harmonic transition-state theory on r2SCAN+rVV10//rev-vdW-DF2 gives the reaction Ir(hfac)(CO)2* → Ir(hfac)(CO)* + CO* on Ir(211) precovered with 1.1 hfac per nm² (1.82 nm² cell, hfac: hexafluoroacetylacetonate) (remark: the same calculation in rev-vdW-DF2 missed its lab check on clean surfaces' barriers; may be too fast, as any rise to the separated fragments isn't counted) a log10 of the forward rate constant in s⁻¹ (200 °C) of 12.6, a log10 of the forward rate constant in s⁻¹ (300 °C) of 12.6, a log10 of the forward rate constant in s⁻¹ (400 °C) of 12.6 and a log10 of the reaction probability per collision from the gas (300 °C, if the layer doesn't block it) of 0.0.
harmonic transition-state theory on RPBE//rev-vdW-DF2 predicts that the reaction Hf(CH3)2Cp2* → Hf(CH3)Cp2* + CH3* on Si-terminated HfSi(210) (axes b < c < a) (remark: the barrier may be too low, as DFT didn't follow the whole path) has a log10 of the forward rate constant in s⁻¹ (200 °C) of -3.3, a log10 of the forward rate constant in s⁻¹ (300 °C) of -0.7, a log10 of the forward rate constant in s⁻¹ (400 °C) of 1.2, a log10 of the backward rate constant in s⁻¹ (300 °C, per site at unit coverages) of 6.0 and a log10 of the reaction probability per collision from the gas (300 °C) of -19.6.
harmonic transition-state theory on RPBE//rev-vdW-DF2 predicts that the reaction SiH4* → SiH3* + H* on Ni-terminated δ-Ni2Si(100) (axes b < a < c) precovered with 13.4 Si per nm² (1.05 nm² cell) (remark: the surface itself rearranges; the reactant is unbound in this method, so this means little) has a log10 of the forward rate constant in s⁻¹ (200 °C) of 4.8, a log10 of the forward rate constant in s⁻¹ (300 °C) of 6.0 and a log10 of the forward rate constant in s⁻¹ (400 °C) of 6.8.
harmonic transition-state theory on optB88-vdW//rev-vdW-DF2 gives the surface reaction CoH(PF3)_ads → CoH_ads + PF3_ads at the Co/Si-terminated (110) surface of CoSi2 (remark: the same calculation in rev-vdW-DF2 missed its lab check on barriers) a log10 of the forward rate constant in s⁻¹ (200 °C) of 8.1, a log10 of the forward rate constant in s⁻¹ (300 °C) of 8.9, a log10 of the forward rate constant in s⁻¹ (400 °C) of 9.5 and a log10 of the backward rate constant in s⁻¹ (300 °C, per site at unit coverages) of 2.0.
harmonic transition-state theory on optB88-vdW//rev-vdW-DF2 gives the reaction Ru(dmbd)(CO)3* → Ru(CO)3* + dmbd* on Al-terminated RuAl(100) precovered with 6.2 CH3 per nm² (1.61 nm² cell, dmbd: 2,3-dimethylbutadiene) (remark: the same calculation in rev-vdW-DF2 missed its lab check on clean surfaces' barriers; a lower path may have been missed; DFT didn't follow the whole path; may be too fast, as any rise to the separated fragments isn't counted) a log10 of the forward rate constant in s⁻¹ (200 °C) of -0.5, a log10 of the forward rate constant in s⁻¹ (300 °C) of 1.8, a log10 of the forward rate constant in s⁻¹ (400 °C) of 3.4 and a log10 of the reaction probability per collision from the gas (300 °C, if the layer doesn't block it) of -9.4.
harmonic transition-state theory on RPBE//rev-vdW-DF2 gives the reaction Ru(CH2CHCHCH2)(PhEt)* + O* → Ru(CH2CHCHCH)(PhEt)* + OH* on Ru(0001) precovered with 7.5 O per nm² (1.59 nm² cell, PhEt: ethylbenzene) (remark: an adsorbate's ring lies on the surface, and has nearly left its metal; an adsorbed state may be short-lived; the barrier may be far too high, as the path may not begin at the reactant's lowest pose; may be too fast, as any rise to the separated fragments isn't counted) a log10 of the forward rate constant in s⁻¹ (200 °C, per site at unit coverages) of -8.1, a log10 of the forward rate constant in s⁻¹ (300 °C, per site at unit coverages) of -4.4 and a log10 of the forward rate constant in s⁻¹ (400 °C, per site at unit coverages) of -1.7.
harmonic transition-state theory on rev-vdW-DF2 gives the reaction N(CH3)2* → CH3N* + CH3* on Al-terminated D023-ZrAl3(110) (remark: this method missed its lab check on barriers) a log10 of the forward rate constant in s⁻¹ (200 °C) of -7.3, a log10 of the forward rate constant in s⁻¹ (300 °C) of -3.5, a log10 of the forward rate constant in s⁻¹ (400 °C) of -0.8 and a log10 of the backward rate constant in s⁻¹ (300 °C, per site at unit coverages) of -6.6.
harmonic transition-state theory on optB88-vdW//rev-vdW-DF2 predicts that the reaction H2O* + F* → HF* + OH* on the Pt(111) surface (remark: the same calculation in rev-vdW-DF2 missed its lab check on barriers; a lower minimum lies just before the saddle; the saddle is mainly another motion than the bond's breaking) has a log10 of the forward rate constant in s⁻¹ (200 °C, per site at unit coverages) of 12.6, a log10 of the forward rate constant in s⁻¹ (300 °C, per site at unit coverages) of 12.4 and a log10 of the forward rate constant in s⁻¹ (400 °C, per site at unit coverages) of 12.1.
harmonic transition-state theory on RPBE//rev-vdW-DF2 predicts that the reaction Ni(tmeda)Cl2* → NiCl2* + tmeda* on Ni/Si-terminated NiSi(111) precovered with 2.6 Si per nm² (1.54 nm² cell, tmeda: tetramethylethylenediamine) (remark: an adsorbed state may be short-lived; the saddle has no imaginary mode on a rigid slab; the surface itself rearranges; DFT didn't follow the whole path; may be too fast, as any rise to the separated fragments isn't counted; may be bound too weakly, as this method favours another spin; further bonds break past the saddle) has a log10 of the forward rate constant in s⁻¹ (200 °C) of 6.2, a log10 of the forward rate constant in s⁻¹ (300 °C) of 7.4 and a log10 of the forward rate constant in s⁻¹ (400 °C) of 8.2.
harmonic transition-state theory on optB88-vdW//rev-vdW-DF2 predicts that Mo((CH3)3CN)2(N(CH3)2)2* → Mo((CH3)3CN)2(N(CH3)2)* + N(CH3)2* on Mo(110) with 5.7 CH3/nm² preadsorbed (supercell area of 1.75 nm²) (remark: the same calculation in rev-vdW-DF2 missed its lab check on clean surfaces' barriers; the saddle has no imaginary mode on a rigid slab; getting through the layer probably has a higher barrier; may be too fast, as any rise to the separated fragments isn't counted) has a log10 of the forward rate constant in s⁻¹ (200 °C) of -0.3, a log10 of the forward rate constant in s⁻¹ (300 °C) of 0.7, a log10 of the forward rate constant in s⁻¹ (400 °C) of 1.4 and a log10 of the reaction probability per collision from the gas (300 °C, if the layer doesn't block it) of -8.9.
harmonic transition-state theory on r2SCAN+rVV10//rev-vdW-DF2 predicts that the reaction Rh(C2H4)2(acac)* + H* → Rh(C2H4)2* + Hacac* on Rh(100) (Hacac: acetylacetone (enol), acac: acetylacetonate) (remark: the same calculation in rev-vdW-DF2 missed its lab check on barriers; the saddle is only one stage's, and another may be higher; DFT didn't follow the whole path) has a log10 of the forward rate constant in s⁻¹ (200 °C, per site at unit coverages) of -2.0, a log10 of the forward rate constant in s⁻¹ (300 °C, per site at unit coverages) of 0.8, a log10 of the forward rate constant in s⁻¹ (400 °C, per site at unit coverages) of 2.8 and a log10 of the backward rate constant in s⁻¹ (300 °C, per site at unit coverages) of -5.4.
harmonic transition-state theory on r2SCAN+rVV10//rev-vdW-DF2 predicts that the dissociation of adsorbed WO2F2 into adsorbed WO2F and F on O-covered, Si-terminated tetragonal WSi2(112) (4.8 O nm⁻²) (supercell area of 1.24 nm²) (remark: the same calculation in rev-vdW-DF2 missed its lab check on clean surfaces' barriers; the surface itself rearranges; the barrier may be too high, as the path starts above the reactants' lowest state; the saddle has no imaginary mode on a rigid slab) has a log10 of the forward rate constant in s⁻¹ (200 °C) of 6.9, a log10 of the forward rate constant in s⁻¹ (300 °C) of 7.9, a log10 of the forward rate constant in s⁻¹ (400 °C) of 8.6 and a log10 of the backward rate constant in s⁻¹ (300 °C, per site at unit coverages) of 3.1.
harmonic transition-state theory on optB88-vdW//rev-vdW-DF2 predicts that AlCl3* → AlCl2* + Cl* on Al-precovered Al/Sc-terminated Al3Sc(111) (16.4 Al/nm²) (supercell area of 1.16 nm²) (remark: the same calculation in rev-vdW-DF2 missed its lab check on clean surfaces' barriers; the surface itself rearranges; an adsorbed state may be short-lived; may be too fast, as any rise to the separated fragments isn't counted; further bonds break past the saddle) has a log10 of the forward rate constant in s⁻¹ (200 °C) of 8.0, a log10 of the forward rate constant in s⁻¹ (300 °C) of 8.9 and a log10 of the forward rate constant in s⁻¹ (400 °C) of 9.5.
harmonic transition-state theory on r2SCAN+rVV10//rev-vdW-DF2 gives the CH3C(CH2)CH3* → CH3C(CH2)CH2* + H* step on a θ-CuAl2(101) slab with mixed Al/Cu termination (remark: the same calculation in rev-vdW-DF2 missed its lab check on barriers) a log10 of the forward rate constant in s⁻¹ (200 °C) of 7.8, a log10 of the forward rate constant in s⁻¹ (300 °C) of 8.5, a log10 of the forward rate constant in s⁻¹ (400 °C) of 9.1 and a log10 of the reaction probability per collision from the gas (300 °C) of -2.5.
harmonic transition-state theory on RPBE//rev-vdW-DF2 predicts that the reaction RhCl(CO)* → RhCl* + CO* on Si-terminated MnP-type RhSi(011) (axes b < a < c) precovered with 15.2 Si per nm² (1.58 nm² cell) (remark: an adsorbed state may be short-lived; the barrier may be too high, as the path starts above the reactants' lowest state) has a log10 of the forward rate constant in s⁻¹ (200 °C) of 0.1, a log10 of the forward rate constant in s⁻¹ (300 °C) of 2.4 and a log10 of the forward rate constant in s⁻¹ (400 °C) of 4.0.
harmonic transition-state theory on rev-vdW-DF2 predicts that the dissociation of adsorbed CH3C(O)CHC(CH2)O into adsorbed CH3C(O)CHCCH2 and adsorbed O on the Si-terminated (011) surface of PtSi (b < a < c setting) precovered with 15.8 Si per nm² (supercell area of 1.58 nm²) (remark: this method missed its lab check on clean surfaces' barriers; the surface itself rearranges; the layer rearranges into a higher form than its reference, and a lower one may exist; the search may have missed a lower arrangement of the layer; the barrier may be too low, as DFT didn't follow the whole path) has a log10 of the forward rate constant in s⁻¹ (200 °C) of 7.0, a log10 of the forward rate constant in s⁻¹ (300 °C) of 8.2, a log10 of the forward rate constant in s⁻¹ (400 °C) of 9.0 and a log10 of the backward rate constant in s⁻¹ (300 °C, per site at unit coverages) of 1.4.
harmonic transition-state theory on RPBE//rev-vdW-DF2 predicts that bond scission SiH3N(CH3)2* → SiH2N(CH3)2* + H* on Ru/Si-terminated CsCl-structure RuSi(110) bearing 2.1 coadsorbed trimethylenemethane per nm² (0.97 nm² cell, tmm: trimethylenemethane) (remark: an adsorbed state may be short-lived; it may split as it lands; may be too fast, as any rise to the separated fragments isn't counted) has a log10 of the forward rate constant in s⁻¹ (200 °C) of 9.9, a log10 of the forward rate constant in s⁻¹ (300 °C) of 10.5 and a log10 of the forward rate constant in s⁻¹ (400 °C) of 11.0.
harmonic transition-state theory on r2SCAN+rVV10//rev-vdW-DF2 predicts that CH3N(CH2)CH2CH2N(CH3)CH3* → CH3N(CH3)CH2CH2NCH3* + CH2* on Al-terminated NiAl(100) (remark: the same calculation in rev-vdW-DF2 missed its lab check on barriers; the program warned about an electronic state) has a log10 of the forward rate constant in s⁻¹ (200 °C) of 5.0, a log10 of the forward rate constant in s⁻¹ (300 °C) of 6.6, a log10 of the forward rate constant in s⁻¹ (400 °C) of 7.7 and a log10 of the backward rate constant in s⁻¹ (300 °C, per site at unit coverages) of -4.9.
harmonic transition-state theory on r2SCAN+rVV10//rev-vdW-DF2 predicts that the surface reaction cyclo[CH(CH3)CH2N(CH3)2SiO](ads) → SiOCH(CH2N(CH3)2)(CH3)(ads) on Ni(111) (remark: the same calculation in rev-vdW-DF2 missed its lab check on barriers; the surface itself rearranges; further bonds break past the saddle) has a log10 of the forward rate constant in s⁻¹ (200 °C) of -14.3, a log10 of the forward rate constant in s⁻¹ (300 °C) of -9.6, a log10 of the forward rate constant in s⁻¹ (400 °C) of -6.3 and a log10 of the backward rate constant in s⁻¹ (300 °C) of -8.4.
harmonic transition-state theory on RPBE//rev-vdW-DF2 predicts that Al(CH3)3* → Al(CH3)2* + CH3* on Al-terminated Ni2Al3(10-11) (remark: the saddle has no imaginary mode on a rigid slab) has a log10 of the forward rate constant in s⁻¹ (200 °C) of 12.9, a log10 of the forward rate constant in s⁻¹ (300 °C) of 12.8, a log10 of the forward rate constant in s⁻¹ (400 °C) of 12.8, a log10 of the backward rate constant in s⁻¹ (300 °C, per site at unit coverages) of 6.8 and a log10 of the reaction probability per collision from the gas (300 °C) of -2.0.
harmonic transition-state theory on r2SCAN+rVV10//rev-vdW-DF2 gives the surface reaction Al(CH3)Cl2* → AlCl2* + CH3* on η2 CuAl(001) (Al/Cu termination, b < c < a setting) (remark: the same calculation in rev-vdW-DF2 missed its lab check on barriers) a log10 of the forward rate constant in s⁻¹ (200 °C) of 5.0, a log10 of the forward rate constant in s⁻¹ (300 °C) of 6.3, a log10 of the forward rate constant in s⁻¹ (400 °C) of 7.3, a log10 of the backward rate constant in s⁻¹ (300 °C, per site at unit coverages) of 9.7 and a log10 of the reaction probability per collision from the gas (300 °C) of 0.0.
harmonic transition-state theory on optB88-vdW//rev-vdW-DF2 gives the reaction NiCp(NO)* → Ni(Cp)* + NO* on Si-terminated NiSi2(111) precovered with 7.8 H per nm² (supercell area of 1.15 nm²) (remark: the same calculation in rev-vdW-DF2 missed its lab check on clean surfaces' barriers; the layer rearranges into a higher form than its reference, and a lower one may exist; may be too fast, as any rise to the separated fragments isn't counted) a log10 of the forward rate constant in s⁻¹ (200 °C) of 6.4, a log10 of the forward rate constant in s⁻¹ (300 °C) of 7.5, a log10 of the forward rate constant in s⁻¹ (400 °C) of 8.3 and a log10 of the reaction probability per collision from the gas (300 °C, if the layer doesn't block it) of -5.1.
harmonic transition-state theory on rev-vdW-DF2 predicts that Si2H6* + Br* ⟶ SiH3SiH2* + HBr* over the Si-terminated tetragonal-phase MoSi2(112) slab precovered with 6.5 Br atoms per nm² (supercell area of 1.24 nm²) (remark: this method missed its lab check on clean surfaces' barriers; the surface itself rearranges; the layer has a lower arrangement that the search missed; the barrier may be too high, as the path starts above the reactants' lowest state; the layer rearranges into a higher form than its reference, and a lower one may exist) has a log10 of the forward rate constant in s⁻¹ (200 °C, per site at unit coverages) of -9.3, a log10 of the forward rate constant in s⁻¹ (300 °C, per site at unit coverages) of -5.6 and a log10 of the forward rate constant in s⁻¹ (400 °C, per site at unit coverages) of -2.9.
harmonic transition-state theory on r2SCAN+rVV10//rev-vdW-DF2 predicts that the reaction TaCp(NH)* → Ta(NH)* + (Cp)* on N-terminated ε-TaN(10-11) (remark: the same calculation in rev-vdW-DF2 missed its lab check on barriers; the saddle has no imaginary mode on a rigid slab; a much lower path may exist) has a log10 of the forward rate constant in s⁻¹ (200 °C) of -17.1, a log10 of the forward rate constant in s⁻¹ (300 °C) of -12.0, a log10 of the forward rate constant in s⁻¹ (400 °C) of -8.4 and a log10 of the backward rate constant in s⁻¹ (300 °C, per site at unit coverages) of -4.8.
harmonic transition-state theory on optB88-vdW//rev-vdW-DF2 gives the reaction Si2H6* + Cl* → SiH3SiH2* + HCl* on Si-terminated IrSi(011) (axes b < a < c) precovered with 8.9 Cl per nm² (supercell area of 1.57 nm²) (remark: the same calculation in rev-vdW-DF2 missed its lab check on clean surfaces' barriers) a log10 of the forward rate constant in s⁻¹ (200 °C, per site at unit coverages) of -3.7, a log10 of the forward rate constant in s⁻¹ (300 °C, per site at unit coverages) of -1.0, a log10 of the forward rate constant in s⁻¹ (400 °C, per site at unit coverages) of 0.8 and a log10 of the backward rate constant in s⁻¹ (300 °C, per site at unit coverages) of -4.9.
harmonic transition-state theory on rev-vdW-DF2 predicts that the reaction Co(iPr-dad)2* → Co(CH3CH(CH3)NCHCNCH(CH3)CH3)(iPr-dad)* + H* on Co/Si-terminated CoSi(100) precovered with 1.9 N(CH3)2 per nm² (1.56 nm² cell, iPr-dad: 1,4-diisopropyl-1,4-diazabutadiene) (remark: this method missed its lab check on clean surfaces' barriers; may be too fast, as any rise to the separated fragments isn't counted) has a log10 of the forward rate constant in s⁻¹ (200 °C) of 11.3, a log10 of the forward rate constant in s⁻¹ (300 °C) of 12.1 and a log10 of the forward rate constant in s⁻¹ (400 °C) of 12.7.
harmonic transition-state theory on r2SCAN+rVV10//rev-vdW-DF2 predicts that the reaction Al(CH3CH(CH2)CH3)2* + Ti(CH3)Cl3* → Al(CH3CH(CH2)CH3)2Cl* + Ti(CH3)Cl2* on Al-terminated Al3Ti(110) (remark: the same calculation in rev-vdW-DF2 missed its lab check on barriers; may include the slab's own magnetism; only an estimate, as no saddle converged) has a log10 of the forward rate constant in s⁻¹ (200 °C, per site at unit coverages) of 8.4, a log10 of the forward rate constant in s⁻¹ (300 °C, per site at unit coverages) of 9.1, a log10 of the forward rate constant in s⁻¹ (400 °C, per site at unit coverages) of 9.7 and a log10 of the backward rate constant in s⁻¹ (300 °C, per site at unit coverages) of 10.4.
harmonic transition-state theory on r2SCAN+rVV10//rev-vdW-DF2 gives the elementary step *SiClI → *SiCl + *I on the Si/Ti-terminated (131) facet of TiSi2 (C54 structure, a < b < c) (remark: the same calculation in rev-vdW-DF2 missed its lab check on barriers; no saddle was found on the path; further bonds break past the saddle) a log10 of the forward rate constant in s⁻¹ (200 °C) of 12.9, a log10 of the forward rate constant in s⁻¹ (300 °C) of 13.0, a log10 of the forward rate constant in s⁻¹ (400 °C) of 13.1 and a log10 of the backward rate constant in s⁻¹ (300 °C, per site at unit coverages) of 12.2.